one CH4 molecule on free-standing graphene with a six-atom hole (one ring) whose 6 rim atoms are replaced by O by transition-state theory on RPBE-D3(0) on r2SCAN+rVV10 geometries (remark: not checked against measurements; rough, by a factor of ten or more; no tunnelling) → common logarithm of the passage rate in s⁻¹ through one opening from gas at 1 bar and 25 °C -11.3, common logarithm of the passage rate in s⁻¹ through one opening from gas at 1 bar and 400 °C -1.5
the gas-phase dissociation HC3N → NCC + CH, parent molecule: cyanoacetylene by CCSD(T)//ωB97X-D3(BJ) (remark: not checked against measurements) → BDE at 0 K 9.15 eV
an isolated pair of neutral Li and Ge atoms, lowest electronic state found, the interaction energy over the bare nuclei's repulsion by scalar-relativistic r2SCAN (remark: not checked against measurements) → screening function φ(0.7 Å) 0.0399, screening function φ(0.8 Å) 0.0281, screening function φ(0.9 Å) 0.0202, screening function φ(1 Å) 0.0150, screening function φ(1.1 Å) 0.0113, screening function φ(1.2 Å) 0.00857
antiparallel bilayer of PtS2 on H-MoTe2 in AbA CbA stacking, atomic planes listed from the bottom, A/B/C for anions, layers strained to share one in-plane unit cell by HSE06 on r2SCAN+rVV10 geometries (remark: not checked against measurements) → computed bandgap energy 1.05 eV
clean (0001) surface of cobalt, reaction HfCl4 → HfCl3* + Cl*, 0.84 nm² periodic slab model by optB88-vdW//r2SCAN+rVV10 (remark: r2SCAN+rVV10 missed its lab check on barriers) → activation barrier relative to the adsorbed state 0.10 eV, transition-state energy relative to the separated reactants -1.75 eV
rock-salt titanium nitride by PBEsol + Boltzmann transport with electron-phonon scattering (remark: the same calculation in r2SCAN missed its lab check) → ρph(295 K) 13.7 uOhm cm, electron mean free path at 295 K, ρλ/ρph 4.34 nm
gas-phase negative ion formation via e⁻ + RuF2 → RuF⁻ + F by PBE0-D3(BJ)//ωB97X-D3(BJ) (remark: not checked against measurements) → thermochemical threshold Eth(0 K) 3.90 eV
interstitial oxygen near the interface between amorphous Al2O3 and the underlying amorphous InGa3Zn2O8, 1.2 Å into the amorphous Al2O3 from interface 2, bonded to 1 Ga + 1 O + 1 Zn at charge +2, bonded to 2 Al + 1 Zn at charge -2 by HISS (remark: one site in one model; not converged with the cell's size; its depth differs with its charge; the same calculation in HSE06 missed its lab check) → effective correlation energy U_eff at charge state +1 0.01 eV, effective correlation energy U_eff at charge state 0 2.38 eV